crystal, system, theory, remark, vertical CTL (+3 → +2) vs. VBM [eV], "vertical defect level below E_c, charge state +3 to +2 [eV]", vertical CTL (+1 → +2) vs. VBM [eV], "vertical defect level below E_c, charge state +1 to +2 [eV]", vertical CTL (+1 → 0) vs. VBM [eV], "vertical defect level below E_c, charge state +1 to 0 [eV]"
"amorphous O-Hf-Si-N (18.2 at.% Hf, 18.2 at.% Si and 18.2 at.% N, balance O)", "interstitial silver atom (Ag_i), mean over sites", DFT-HSE06, this method missed its lab check in oxides; a learned potential made the glass; only 1 of 6 sites gave a value, 1.12, 3.05, -0.46, 4.73, 3.95, 0.68